Q: What does DFT (LDA) give for the (1 1 0) face of cubic Ni2 Sn1 Zr1 (space group Fm-3m, no. 225) (t_film = 11.0 Å) (remark: doubtful: it includes the strain energy of another functional's geometry)?
A: The surface formation energy is 1.83 J/m².